AgAlCl6Cs2 [P-3m1]
functional: HSE06
computed E_gap: 4.9 eV